When the (112) face of CaZn2Ge2 (space group I4/mmm) (outermost layer Ge, subsurface CaZn2) is calculated with r2SCAN, the mean in-plane tensile surface stress is 2.7 N/m.
When the (110) face of MgGa2SnAs4 (space group I-42m) (outermost layer a half layer of Ga2As2, subsurface MgSnAs2) is calculated with r²SCAN+rVV10, the mean in-plane tensile surface stress is 0.6 N/m.
When the (100) face of cubic Laves phase GdAl2 (outermost layer a half layer of Gd, subsurface 2 Al) is calculated with r2SCAN, the mean in-plane tensile surface stress is 1.1 N/m.
When the (010) face of monoclinic vanadium(IV) oxide (space group P2_1/c) (outermost layer O, subsurface V) is calculated with r2SCAN, the mean in-plane tensile surface stress is -0.3 N/m.
When the (100) face of orthorhombic dinickel germanide (outermost layer Ni, subsurface Ni and Ge) is calculated with r2SCAN, the mean in-plane tensile surface stress is 2.7 N/m.
We ran r2SCAN on the (10-14) face of NdZnSn (space group P6_3/mmc) (outermost layer Zn, subsurface Sn) and found that its mean in-plane tensile surface stress is 1.0 N/m.
When the (001) face of Sr6Ge5N2 (space group Pmmn) (outermost layer 2 Sr, subsurface Ge) is calculated with r2SCAN, the mean in-plane tensile surface stress is 0.7 N/m.
When the (111) face of La4GeBiTe2 (space group P2/m) (outermost layer La, subsurface La2GeBiTe2) is calculated with r²SCAN+rVV10, the mean in-plane tensile surface stress is 0.8 N/m.
We ran r2SCAN on the (001) surface of BaSr2Ga4 (space group Immm) (ending in Sr over Ga) and found that its mean in-plane tensile surface stress is 0.9 N/m.
We ran r2SCAN on the (10-14) face of CePtAl4Ge2 (space group R-3m) (outermost layer Al, subsurface Al and Ge) and found that its mean in-plane tensile surface stress is 0.7 N/m.
We ran r²SCAN+rVV10 on the (010) face of Zn3TeSe2 (space group Cc) (outermost layer ZnTeSe, subsurface Zn) and found that its mean in-plane tensile surface stress is 0.5 N/m.
We ran r2SCAN on the (010) face of BaPb (space group Cmcm) (outermost layer Ba, subsurface Pb) and found that its mean in-plane tensile surface stress is 0.4 N/m.